## rubidium iridium sulfide (RbIrS₂) (R3̄m), at the lattice parameters of KIrS₂
HSE06 hybrid DFT results
computed VBM–CBM gap: 2.34 eV

## lanthanum copper oxysulfide (P4/nmm)
GW (G₀W₀@r2SCAN) results
computed VBM–CBM gap: 2.89 eV
experimental value: band gap 3.1 eV (ZrCuSiAs type)

## scandium indium sulfide (ScInS₂) (P6₃/mmc)
HSE06 hybrid DFT results
computed VBM–CBM gap: 0.94 eV

## intermetallic Zr₃Co₆AlIn₂ (Immm)
r2SCAN meta-GGA results
computed VBM–CBM gap: 0.00 eV

## Hg₂Be₂SSe₃ (P3m1)
TM results
computed VBM–CBM gap: 0.16 eV

## TlCdAsCl6 (P312)
DD-PBE0 results
computed VBM–CBM gap: 4.59 eV

## B3 zinc oxide, +3.38% [001]/[110] shear strain
HSE12 results
computed VBM–CBM gap: 2.84 eV
experimental value: unstrained ZnO (zinc blende, F-43m): band gap 3.27 eV

## intermetallic ScPd₂Zn₃ (P4mm)
r2SCAN meta-GGA results
computed VBM–CBM gap: 0.00 eV

## lanthanum gold nitride (La₃AuN₃) (P4/mmm)
BEEF-vdW results
computed VBM–CBM gap: 0.00 eV

## barium titanium vanadium oxide (BaTiV₂O₈) (C2/m)
GGA-PBEsol results
computed VBM–CBM gap: 2.39 eV

## CdAlGaSe3Te (P1)
HSE06 hybrid DFT results
computed VBM–CBM gap: 2.52 eV

## indium vanadate (Cmcm)
DFT-LDA results
computed VBM–CBM gap: 3.05 eV

## barium ruthenium gallium oxide (Ba₂RuGaO₆) (Fm3̄m)
rSCAN results
remark: not the ground state
computed VBM–CBM gap: 0.79 eV

## Ti₄Ni₄In₂BiSb (I4̄)
DSH results
computed VBM–CBM gap: 0.19 eV

## LiCdSb (F-43m)
HSE06 hybrid DFT results
computed VBM–CBM gap: 1.03 eV

## intermetallic Ti₄Ru₃Ag (Pmmm), at the lattice parameters of Ti₄Ru₃Cu
HSE06 hybrid DFT results
computed VBM–CBM gap: 0.00 eV